the MoSb2Se(102) surface (#14) was studied in r²SCAN+rVV10, where its E_surf equals 0.59 J m⁻².
Within r2SCAN, In3Ti9O2 (#12) is found to have a volumetric mass density of 6.10 g/cc, a decomposition energy (negative if stable) of 37 meV per atom, an atomisation energy per atom of 4.90 eV atom⁻¹ and a total DOS at the Fermi energy of 0.51 per eV per atom.
Within PBEsol, the (01-12) surface of CoNiSi4 (R-3m) (no spin) is found to have an E_surf of 1.50 J m⁻².
Within band alignment (HSE06, as a correction to r²SCAN+rVV10), the K3BP2(11-1) surface (#15) (remark: about 0.9 eV more on a face of like energy) is found to have a HSE06 driving force for photocatalytic H₂ evolution at pH 7 of 3.06 eV.
the Cu2Sc5(110) surface (#139) was studied in r2SCAN, where its vacuum work function equals 3.32 eV.
lithium lanthanum double tungstate (LiLaW2O8) (#2) was studied in r2SCAN, where its enthalpy of formation equals -2.75 eV atom⁻¹.
Within r²SCAN+rVV10, SnAuRbSe3 (#12) is found to have a net spin moment of 0.00 Bohr magnetons per atom.
the Mn2As3O6Cl(010) surface (#13) was studied in the study of adsorption in HSE06 (starting from r²SCAN's structures), where its CO adsorption energy (HSE06) equals 0.00 eV.
Within r²SCAN+rVV10, La5Te4I (#166) is found to have a bulk modulus K of 58 GPa.
Sn5Te7 (C2/m) was studied in PBEsol, where its shear modulus G equals 11 GPa and its Young's modulus (Y) equals 31 GPa.
Within r2SCAN, Al2Pt3La (#191) is found to have a crystal elongation from the Wulff construction of 1.03, an equilibrium morphology flatness of 1, a largest {hkl} Wulff area fraction of 35 %, a Wulff-shape surface energy Σγ_hkl A_hkl/ΣA_hkl of 1.452 J m⁻², a formation energy ΔE_f for a 5 nm crystallite of -0.984 eV atom⁻¹ and an equilibrium crystal shape (ECS) sphericity Ψ of 0.95.
Within r2SCAN, Si2CN4 (#41) is found to have a net spin moment of 0.00 Bohr magnetons per atom.